crystal  space group  method  result
AgZn₂Cl₅  Cmcm, #63  r²SCAN + spin-orbit coupling  valence spin splitting 0.00 meV; valence spin splitting coefficient α 0.00 eV Å; conduction spin splitting 0.00 meV; conduction spin splitting coefficient α 0.00 eV Å
ZnAlON  Pca21  r²SCAN + spin-orbit coupling  valence spin splitting 28 meV; conduction spin splitting 0.00 meV
Bi4Ta2O11  P-1  r²SCAN + spin-orbit coupling  valence spin splitting 0.00 meV; valence spin splitting coefficient α 0.00 eV Å; conduction spin splitting 0.00 meV; conduction spin splitting coefficient α 0.00 eV Å
Ba(AsF₃)(AsF₆)₂  P2₁2₁2₁, #19  r²SCAN + spin-orbit coupling  valence spin splitting 0.00 meV; conduction spin splitting 0.00 meV
HgAs2  P-3m1  r²SCAN + spin-orbit coupling  valence spin splitting 0.00 meV; valence spin splitting coefficient α 0.00 eV Å; conduction spin splitting 0.00 meV; conduction spin splitting coefficient α 0.00 eV Å
LaInWO6  P-31c  r²SCAN + spin-orbit coupling  valence spin splitting 0.00 meV; valence spin splitting coefficient α 0.00 eV Å; conduction spin splitting 0.00 meV; conduction spin splitting coefficient α 0.00 eV Å
CaPtF6  C2/m  r²SCAN + spin-orbit coupling  valence spin splitting 0.00 meV; valence spin splitting coefficient α 0.00 eV Å; conduction spin splitting 0.00 meV; conduction spin splitting coefficient α 0.00 eV Å
YAgCr₂O₈  I4̄, #82  r²SCAN + spin-orbit coupling  valence spin splitting 100 meV; conduction spin splitting 0.00 meV
K2PbThS4  P2/m  r²SCAN + spin-orbit coupling  valence spin splitting 0.00 meV; valence spin splitting coefficient α 0.00 eV Å; conduction spin splitting 0.00 meV; conduction spin splitting coefficient α 0.00 eV Å
K₂Pt(NO₂)₃Cl₃  P2₁/m, #11  r²SCAN + spin-orbit coupling  valence spin splitting 0.00 meV; valence spin splitting coefficient α 0.00 eV Å; conduction spin splitting 0.00 meV; conduction spin splitting coefficient α 0.00 eV Å
Sb₂S₃  P2₁/m, #11  r²SCAN + spin-orbit coupling  valence spin splitting 0.00 meV; valence spin splitting coefficient α 0.00 eV Å; conduction spin splitting 0.00 meV; conduction spin splitting coefficient α 0.00 eV Å
Na₂CdOTe  P4/mmm, #123  r²SCAN + spin-orbit coupling  valence spin splitting 0.00 meV; valence spin splitting coefficient α 0.00 eV Å; conduction spin splitting 0.00 meV; conduction spin splitting coefficient α 0.00 eV Å
Li₃In(AsO₄)₂  C2/m, #12  r²SCAN + spin-orbit coupling  valence spin splitting 0.00 meV; valence spin splitting coefficient α 0.00 eV Å; conduction spin splitting 0.00 meV; conduction spin splitting coefficient α 0.00 eV Å
YSbS₃  P2₁/m, #11  r²SCAN + spin-orbit coupling  valence spin splitting 0.00 meV; valence spin splitting coefficient α 0.00 eV Å; conduction spin splitting 0.00 meV; conduction spin splitting coefficient α 0.00 eV Å
RbBe₂AlF₈  R3̄m, #166  r²SCAN + spin-orbit coupling  valence spin splitting 0.00 meV; valence spin splitting coefficient α 0.00 eV Å; conduction spin splitting 0.00 meV; conduction spin splitting coefficient α 0.00 eV Å
AcMgIO6  P312  r²SCAN + spin-orbit coupling  valence spin splitting 110 meV; conduction spin splitting 0.00 meV
LaBi₂O₄Cl  P4/mmm, #123  r²SCAN + spin-orbit coupling  valence spin splitting 0.00 meV; valence spin splitting coefficient α 0.00 eV Å; conduction spin splitting 0.00 meV; conduction spin splitting coefficient α 0.00 eV Å
Ra₃TiO₅  I4/mcm, #140  r²SCAN + spin-orbit coupling  valence spin splitting 0.00 meV; valence spin splitting coefficient α 0.00 eV Å; conduction spin splitting 0.00 meV; conduction spin splitting coefficient α 0.00 eV Å
Li₃BiZn₂O₆  C2/m, #12  r²SCAN + spin-orbit coupling  valence spin splitting 0.00 meV; valence spin splitting coefficient α 0.00 eV Å; conduction spin splitting 0.00 meV; conduction spin splitting coefficient α 0.00 eV Å
CsRbSiO₂S  C2/m, #12  r²SCAN + spin-orbit coupling  valence spin splitting 0.00 meV; valence spin splitting coefficient α 0.00 eV Å; conduction spin splitting 0.00 meV; conduction spin splitting coefficient α 0.00 eV Å
ScIn4Cl7  C2/m  r²SCAN + spin-orbit coupling  valence spin splitting 0.00 meV; valence spin splitting coefficient α 0.00 eV Å; conduction spin splitting 0.00 meV; conduction spin splitting coefficient α 0.00 eV Å
C₂₀H₃₀Se  C2, #5  r²SCAN + spin-orbit coupling  valence spin splitting 4 meV; conduction spin splitting 0.00 meV
KScSiSe₄  P2₁/m, #11  r²SCAN + spin-orbit coupling  valence spin splitting 0.00 meV; valence spin splitting coefficient α 0.00 eV Å; conduction spin splitting 0.00 meV; conduction spin splitting coefficient α 0.00 eV Å
Sr3Ce2ThP6  C2/m  r²SCAN + spin-orbit coupling  valence spin splitting 0.00 meV; valence spin splitting coefficient α 0.00 eV Å; conduction spin splitting 0.00 meV; conduction spin splitting coefficient α 0.00 eV Å
ordered ZnTe₀.₅S₀.₅  Cm, #8  r²SCAN + spin-orbit coupling  valence spin splitting 2 meV; valence spin splitting coefficient α 0.19 eV Å; conduction spin splitting 1 meV; conduction spin splitting coefficient α 0.10 eV Å
Na₂H₂P₂O₇·6H₂O  C2/c, #15  r²SCAN + spin-orbit coupling  valence spin splitting 0.00 meV; valence spin splitting coefficient α 0.00 eV Å; conduction spin splitting 0.00 meV; conduction spin splitting coefficient α 0.00 eV Å
Li₁₀B₁₄O₂₅Br₂  F23, #196  r²SCAN + spin-orbit coupling  valence spin splitting 37 meV; valence spin splitting coefficient α 0.13 eV Å; conduction spin splitting 0.00 meV
Cs₂SnI₅Br  I4mm, #107  r²SCAN + spin-orbit coupling  valence spin splitting 0.00 meV; valence spin splitting coefficient α 0.08 eV Å; conduction spin splitting 0.00 meV; conduction spin splitting coefficient α 0.24 eV Å
FrAl₅S₈  C2/m, #12  r²SCAN + spin-orbit coupling  valence spin splitting 0.00 meV; valence spin splitting coefficient α 0.00 eV Å; conduction spin splitting 0.00 meV; conduction spin splitting coefficient α 0.00 eV Å
Y₂GeI₂  R3̄m, #166  r²SCAN + spin-orbit coupling  valence spin splitting 0.00 meV; valence spin splitting coefficient α 0.00 eV Å; conduction spin splitting 0.00 meV; conduction spin splitting coefficient α 0.00 eV Å
CuAu-ordered CuAlS₂  -  r²SCAN + spin-orbit coupling  valence spin splitting 0.00 meV; valence spin splitting coefficient α 0.07 eV Å; conduction spin splitting 0.00 meV
C₂H₅AgN₂O₅  P2₁, #4  r²SCAN + spin-orbit coupling  valence spin splitting 0.00 meV; conduction spin splitting 0.00 meV